Calculated properties

At the r²SCAN + T-matrix and Boltzmann transport level, Y on C's site in 3C-SiC (F-43m) (charge +3, Y relaxed off the site, no free-carrier scattering, 1e20 defects/cm³) (remark: this method missed its lab check on dopants that give free carriers; the defect's scattering is probably a little low; may not be converged in the phonon mesh) shows a lattice contribution to the thermal conductivity at 200 K of 192 W/(m·K), a lattice contribution to the thermal conductivity at 400 K of 126 W/(m·K) and a lattice contribution to the thermal conductivity at 600 K of 97.3 W/(m·K).